Compound; Space group; Case; Functional; Remark; Density of states within about 0.4 eV of the Fermi energy [states/eV per atom]; Degree of spin polarisation around E_F [%]
FeCoC2O6; R-3; In substituting for Co, 1 in 4; PBE+U; doubtful; 0.161; -94.92